## hexagonal KCoCl3(10-10) surface (P63/mmc), 17.7 Å slab
vdW-DF2 results
density of states N(E) averaged over approximately EF ± 0.2 eV: 0.825 states/eV per atom
spin polarisation near the Fermi level: -98.77 %
largest single-site spin moment (m_max): 2.479 Bohr magnetons

## AgTlO2 (R-3m), (10-10) surface, 9.9 Å film
PBEsol results
density of states N(E) averaged over approximately EF ± 0.2 eV: 0.718 states/eV per atom

## tetragonal YbAu2Si2(100) surface (I4/mmm), 8.5 Å slab
HSE03 results
remark: doubtful
density of states N(E) averaged over approximately EF ± 0.2 eV: 0.297 states/eV per atom

## monoclinic NbCr2Se6 (C2/m)
vdW-DF2 results
density of states N(E) averaged over approximately EF ± 0.2 eV: 0.387 states/eV per atom
spin polarisation near the Fermi level: 49.93 %
largest single-site spin moment (m_max): 2.664 Bohr magnetons

## monoclinic TaSn3S4Se4 (Pm), two-dimensional (2D) nanosheet, number of layers: 3
HSE06+D3(BJ) results
remark: doubtful
density of states N(E) averaged over approximately EF ± 0.2 eV: 0.181 states/eV per atom

## orthorhombic Hf2Nb2CN2(100) surface (Imm2), 6.6 Å slab
HSE03 results
density of states N(E) averaged over approximately EF ± 0.2 eV: 0.452 states/eV per atom

## tetragonal CaMg2Cu4(100) surface (I4/mmm), 13.1 Å slab
SG4 results
density of states N(E) averaged over approximately EF ± 0.2 eV: 0.438 states/eV per atom

## AgCuS6 (C2/m), sheet, 1 layer
HISS results
density of states N(E) averaged over approximately EF ± 0.2 eV: 0.265 states/eV per atom

## hexagonal Pd6Ge2As(10-10) surface (P-62m), 5.9 Å slab
HSE06 results
density of states N(E) averaged over approximately EF ± 0.2 eV: 0.328 states/eV per atom

## monoclinic CrAs2 (C2/m)
LDA results
density of states N(E) averaged over approximately EF ± 0.2 eV: 0.506 states/eV per atom

## LaAuGaAl2, (100)-oriented film, ~9 Å thick ({100} of the parent tetragonal lattice), outermost Al replaced by In
PBEsol results
density of states N(E) averaged over approximately EF ± 0.2 eV: 0.575 states/eV per atom

## V2ZnN (R-3m)
SG4 results
density of states N(E) averaged over approximately EF ± 0.2 eV: 0.617 states/eV per atom
average Fermi velocity: 3.081 10⁵ m/s

## orthorhombic Sc2Ni2Si(100) surface (Immm), 7.8 Å slab
HSE06 results
remark: doubtful: the k-mesh, or the interpolation on it, may be too coarse
density of states N(E) averaged over approximately EF ± 0.2 eV: 0.578 states/eV per atom

## C49 TiSi2 (Cmcm), (110) surface, 13.6 Å film
r²SCAN results
density of states N(E) averaged over approximately EF ± 0.2 eV: 0.339 states/eV per atom

## rhombohedral Sc2PBi(11-20) surface (R3m), 3.7 Å slab
r²SCAN results
density of states N(E) averaged over approximately EF ± 0.2 eV: 0.132 states/eV per atom

## orthorhombic Zn2ZrGe2(001) surface (Cmcm), 5.7 Å slab
PBEsol results
remark: doubtful
density of states N(E) averaged over approximately EF ± 0.2 eV: 0.531 states/eV per atom

## Zn2In3, (100)-oriented film, roughly 11 Å in thickness, outermost In sites occupied by Mg
r²SCAN results
density of states N(E) averaged over approximately EF ± 0.2 eV: 0.393 states/eV per atom

## hexagonal SrRhAs(11-20) surface (P63/mmc), 4.2 Å slab
r2SCAN+SOC results
density of states N(E) averaged over approximately EF ± 0.2 eV: 0.634 states/eV per atom

## monoclinic VNbO4(001) surface (P2/c), 7.5 Å slab
PBEsol results
density of states N(E) averaged over approximately EF ± 0.2 eV: 0.326 states/eV per atom
spin polarisation near the Fermi level: 95.96 %
largest single-site spin moment (m_max): 1.508 Bohr magnetons

## tetragonal MgPt5Al2(100) surface (I4/mmm), 4.0 Å slab
PBEsol results
density of states N(E) averaged over approximately EF ± 0.2 eV: 0.455 states/eV per atom

## orthorhombic ScPtAl(001) surface (Pnma), 15.0 Å slab
optPBE-vdW results
density of states N(E) averaged over approximately EF ± 0.2 eV: 0.605 states/eV per atom

## monoclinic Co5Pd2(100) surface (C2/m), 8.4 Å slab
PBEsol results
density of states N(E) averaged over approximately EF ± 0.2 eV: 1.140 states/eV per atom
spin polarisation near the Fermi level: -72.91 %
largest single-site spin moment (m_max): 1.942 Bohr magnetons

## MnFeAs (F-43m), (110) surface, 9.6 Å film
LDA results
remark: doubtful
density of states N(E) averaged over approximately EF ± 0.2 eV: 0.941 states/eV per atom
spin polarisation near the Fermi level: 43.41 %
largest single-site spin moment (m_max): 2.692 Bohr magnetons

## Sc2Pd2Ge (C2/c)
SG4 results
density of states N(E) averaged over approximately EF ± 0.2 eV: 0.517 states/eV per atom